When substitutional nitrogen at the O site in the 180° polarization domain wall lying on (010) in Pca2_1 ZrO$_2$ (tetragonal mode preserved across the wall, polar layers in registry, charge state -1, defect at (0.25, 0.75, 0.25) in the nonpolar parent cell, 3-fold coordinated O site, one defect per 54 Å² of wall, wall motion with O remaining inside its cation tetrahedron) is calculated with LDA on r2SCAN+rVV10 geometries (remark: not checked against measurements; the wall slides freely from some places; uncorrected for its images' field, which can attract the wall), the highest overall energy barrier for domain-wall motion past the defect in the easier direction is 0.587 eV and the overall migration barrier of the domain wall past the defect in the harder direction is 0.593 eV.